ZrTaSi<sub>4</sub> [Amm2] by DFT-PBEsol => V/N 15.5 Å³ per atom
Ni<sub>2</sub>CuAl<sub>3</sub> [Pm] by DFT-PBE => theoretical band-gap energy 0.00 eV
NaMnP [P4/nmm], -1.5% biaxial strain in the (100) plane, other dimensions held by SevenNet-0 (machine-learned potential) => elastic strain energy 2.216 meV/atom, mean biaxial stress (tension positive) -1.406 GPa
Mg<sub>3</sub>In<sub>3</sub>Si<sub>2</sub> [Pm] by PET-MAD-S 1.6 (machine-learned potential) => lowest q = 0 optical phonon frequency ν<sub>opt</sub> (minus sign if imaginary) 30.92 1/cm
Cd6S2Se3Te [P3m1] by PET-MAD-S 1.6 (machine-learned potential) => ΔE<sub>f</sub> -0.74 eV per atom
Ca<sub>2</sub>NI [R-3m], -2% uniaxial strain along [11-20] by HSE06@PBE => theoretical E<sub>g</sub>^dir 3.474 eV
ordered Hf<sub>0.5</sub>Zr<sub>0.5</sub>Se<sub>2</sub>, isolated sheet by DFT-r2SCAN => ionisation energy 5.80 eV
GaAlO<sub>3</sub> [Cm], -1% biaxial strain in the (001) plane by DFT-PBEsol => longest Ga–X distance (X = first-shell neighbor) 2.067 Å, lattice strain Δd/d<sub>0</sub> of the (001) planes 0.624 %
ordered In<sub>0.4</sub>Ga<sub>0.6</sub>As [Imm2] by DFT-r2SCAN => theoretical E<sub>g</sub>^dir 0.420 eV [observed: In0.4Ga0.6As (alloy, F-43m): band gap 0.9 eV (polycrystal, direct, n-type, extrapolated to 0 K, optical absorption)]
Ba<sub>2</sub>La<sub>2</sub>CuO<sub>6</sub> [I4/mmm] by DFT-PBEsol (remark: doubtful) => DOS within ~0.4 eV of E<sub>F</sub> 0.098 states/eV per atom
In<sub>3</sub>GaSe<sub>2</sub>S<sub>2</sub> [R3m] by MACE-MPA-0+D3(BJ) (machine-learned potential) => ΔE<sub>f</sub> -0.55 eV per atom
ordered Hf<sub>0.5</sub>Zr<sub>0.5</sub>O<sub>2</sub> [Pmmn] by DFT (LDA) => average electron effective mass 0.87 mₑ
YScInN<sub>3</sub> [P3m1], on the lattice of YScGaN3 by DFT-PBE (remark: without LO-TO splitting) => highest Γ-point phonon frequency 633 1/cm
Ca<sub>3</sub>HfTi<sub>2</sub>O<sub>9</sub> [P-3m1] by DFT-PBEsol => hole effective mass (harmonic mean over directions) 1.268 mₑ
Mo6TlS8 [R-3] by DFT-PBEsol => ΔE<sub>f</sub> -0.75 eV per atom
hexagonal CsMgCl3 [P63/mmc], +1.5% uniaxial strain along [0001] by DFT-PBE (remark: without LO-TO splitting) => highest Γ-point phonon frequency 352 1/cm